Calculated properties

compound & case & theory & remark & result \\
\hline
dissociation of adsorbed CH3CCHC(CH2)O into CH3CCHCCH2* and O* on Al-terminated θ-CuAl2(001) & - & rev-vdW-DF2 & this method missed its lab check & activation barrier from the adsorbed reactant 0.99 eV \\
the reaction SiHN(C(CH3)(NCH3))(CH3)* → Me-amd* + SiH* on Ru(10-15) & Me-amd: N,N'-dimethylacetamidinate & r2SCAN+rVV10//rev-vdW-DF2 & the same calculation in rev-vdW-DF2 missed its lab check; a lower path, on which other bonds change too, may exist & activation barrier from the adsorbed reactant 1.01 eV \\
bond scission of adsorbed CH3C(O)O that gives CH2C(O)O* and H* on molybdenum (321) & - & optB88-vdW//rev-vdW-DF2 & the same calculation in rev-vdW-DF2 missed its lab check & activation barrier from the adsorbed reactant 0.94 eV \\
CH3C(CH)CH2(ads) → CH2C(CH)CH2(ads) + H(ads) on IrAl(110) with mixed Al/Ir termination & - & rev-vdW-DF2 & this method missed its lab check & activation barrier from the adsorbed reactant 0.86 eV \\
bond scission of adsorbed CH3CH2C(O)CHCCHCH that gives CH3CH2C(O)CHCCHC* and H* on iridium (211) & - & RPBE//rev-vdW-DF2 & - & activation barrier from the adsorbed reactant 1.01 eV \\
CH2CH* → C2H2* + H* on the Si-terminated TaSi2(10-12) surface & - & optB88-vdW//rev-vdW-DF2 & the same calculation in rev-vdW-DF2 missed its lab check & activation barrier from the adsorbed reactant 0.63 eV \\
reaction Rh(acac)(CO)2* → Rh(CH3C(O)CC(CH3)O)(CO)2* + H* on Al/Rh-terminated RhAl(110) & acac: acetylacetonate & optB88-vdW//rev-vdW-DF2 & the same calculation in rev-vdW-DF2 missed its lab check; further bonds break past the saddle & activation barrier from the adsorbed reactant 0.29 eV; energy of the transition state relative to the gas-phase reactant -2.41 eV \\
splitting of molecularly adsorbed P2 into 2 P adatoms on the Si-terminated (112) facet of tetragonal-phase MoSi2 & - & r2SCAN+rVV10//rev-vdW-DF2 & the same calculation in rev-vdW-DF2 missed its lab check; the surface itself rearranges & activation barrier from the adsorbed reactant 0.45 eV \\
AlH2Cl* → AlHCl* + H* on the Al-terminated RuAl(100) surface & - & r2SCAN+rVV10//rev-vdW-DF2 & the same calculation in rev-vdW-DF2 missed its lab check & activation barrier from the adsorbed reactant 1.28 eV; energy of the transition state relative to the gas-phase reactant -1.42 eV \\
the reaction CH2C(O)NC* → CH2CO* + CN* on Ni(111) & - & optB88-vdW//rev-vdW-DF2 & the same calculation in rev-vdW-DF2 missed its lab check & activation barrier from the adsorbed reactant 0.56 eV \\
reaction RhCp(CO)2* → RhCp(CO)* + CO* on Rh(111) precovered with 5.1 O per nm² & 1.57 nm² cell & optB88-vdW//rev-vdW-DF2 & the same calculation in rev-vdW-DF2 missed its lab check on clean surfaces' barriers; the saddle has no imaginary mode on a rigid slab & activation barrier from the adsorbed reactant 0.06 eV; energy of the transition state relative to the gas-phase reactant -2.71 eV; energy of the transition state less that on the clean surface, both relative to the gas 0.41 eV \\
bond scission of adsorbed W(OH)Cl4 that gives WOCl4* and H* on tungsten (110) & - & RPBE//rev-vdW-DF2 & - & activation barrier from the adsorbed reactant 0.74 eV \\
scission of PtF3* into PtF2* and F* on the (011) face of PtSi terminated by Si (axes b < a < c) & - & r2SCAN+rVV10//rev-vdW-DF2 & the same calculation in rev-vdW-DF2 missed its lab check & activation barrier from the adsorbed reactant 0.03 eV \\
formation of Ti(CH3C(CH2)CH3)(CH3)Cl2* and H* from Ti(CH3CH(CH2)CH3)(CH3)Cl2* on the Al-terminated (110) facet of Al3Ti & - & r2SCAN+rVV10//rev-vdW-DF2 & the same calculation in rev-vdW-DF2 missed its lab check; may include the slab's own magnetism; further bonds break past the saddle & activation barrier from the adsorbed reactant 0.83 eV \\
reaction SiCl* → Cl* + Si* on Si-terminated NbSi2(10-12) & - & rev-vdW-DF2 & this method missed its lab check & activation barrier from the adsorbed reactant 0.69 eV \\
bond scission in Ta(NH)Br* to give TaBr* and NH* on the N-terminated ε-TaN(10-11) slab & - & RPBE//rev-vdW-DF2 & the saddle has no imaginary mode on a rigid slab & activation barrier from the adsorbed reactant 0.93 eV \\
the reaction TiCpCl2* → TiCpCl* + Cl* on N/Ti-terminated TiN(100) & - & optB88-vdW//rev-vdW-DF2 & the same calculation in rev-vdW-DF2 missed its lab check & activation barrier from the adsorbed reactant 0.79 eV \\
reaction Al(N(CH3)2)3Cl* → Al(N(CH3)2)2Cl* + N(CH3)2* on Al-terminated γ-TiAl(110) & - & optB88-vdW//rev-vdW-DF2 & the same calculation in rev-vdW-DF2 missed its lab check & activation barrier from the adsorbed reactant 0.63 eV \\
CCN(ads) → C2(ads) + N(ads) on CoAl(110) with mixed Al/Co termination & - & r2SCAN+rVV10//rev-vdW-DF2 & the same calculation in rev-vdW-DF2 missed its lab check; the slab's lower magnetic state isn't used & activation barrier from the adsorbed reactant 1.46 eV \\
the reaction CH3CH(CH)CH3* → CH3CH(C)CH3* + H* on Al/Ni-terminated NiAl(110) & - & rev-vdW-DF2 & this method missed its lab check & activation barrier from the adsorbed reactant 0.32 eV \\
MoO2(NH2)Br* → MoO2Br* + NH2* on the Mo/N-terminated β-Mo2N(001) surface & - & optB88-vdW//rev-vdW-DF2 & the same calculation in rev-vdW-DF2 missed its lab check & activation barrier from the adsorbed reactant 0.89 eV \\
SiCl3CH3* → SiCl2CH3* + Cl* on the Si-terminated CoSi2(111) surface & - & optB88-vdW//rev-vdW-DF2 & the same calculation in rev-vdW-DF2 missed its lab check & activation barrier from the adsorbed reactant 1.10 eV; energy of the transition state relative to the gas-phase reactant 0.58 eV \\
SiHI(ads) → SiH(ads) + I(ads) on CoSi(100) with mixed Co/Si termination & - & optB88-vdW//rev-vdW-DF2 & the same calculation in rev-vdW-DF2 missed its lab check; a bond is so stretched that an adsorbate may be little more than its pieces & activation barrier from the adsorbed reactant 0.18 eV \\
MoF4* → MoF3* + F* on the Si-terminated Mo5Si3(110) surface & - & optB88-vdW//rev-vdW-DF2 & the same calculation in rev-vdW-DF2 missed its lab check; the saddle is mainly another motion than the bond's breaking; further bonds break past the saddle & activation barrier from the adsorbed reactant 0.26 eV \\